DFT results

rhombohedral Zn₂HfSiO₆ (R3); MACE-MPA-0 (machine-learned potential); average volume per atom: 10.3 Å³ per atom